Calculations on CrZnF₈ (R3̄) with r2SCAN+rVV10 yield a computed band gap of 0.75 eV.
With r²SCAN, we obtain for Hf₂SrN₃ (P3̄m1) a computed band gap of 0.00 eV.
Calculations on ordered Rb₀.₂₅K₀.₇₅Br (Pm3̄m) with r2SCAN+rVV10 yield a computed band gap of 4.96 eV.
With DD-RSH-CAM with spin-orbit coupling, we obtain for KBr₂Cl (P2₁/m) a computed band gap of 3.98 eV.
With r²SCAN, we obtain for PbSnBF₇ (Cc) a computed band gap of 4.76 eV.
Calculations on LaAgTiO4 (P4/nmm) with r²SCAN yield a computed band gap of 1.93 eV.
With HSE, we obtain for Mn₂MgN₂ (C2/m) a computed band gap of 0.00 eV.
Calculations on Bi2OTe2 (R-3m) with r2SCAN+rVV10 yield a computed band gap of 0.69 eV.
Calculations on AsTeCl (C2/m) with HSE yield a computed band gap of 0.61 eV.
With r2SCAN+rVV10, we obtain for Y2O2(O2) (C2/m) a computed band gap of 2.25 eV.
Calculations on CaLi₂Ge (Fm3̄m) with r²SCAN yield a computed band gap of 0.14 eV.
Calculations on Ca₃LuB₃O₉ (Ama2) with HSE yield a computed band gap of 5.99 eV.
With r2SCAN+rVV10, we obtain for Ag₅KSe (P3̄) a computed band gap of 0.00 eV.
With HSE, we obtain for rock-salt thallium bromide (Fm3̄m) a computed band gap of 2.80 eV. In experiments on TlBr (Pm-3m), the band gap is 2.7 eV.
With HSE, we obtain for Pt₃MgO₆ (Cmmm) a computed band gap of 1.35 eV.
Calculations on ZrSr₂GeO₆ (I4/m) with r²SCAN yield a computed band gap of 4.91 eV.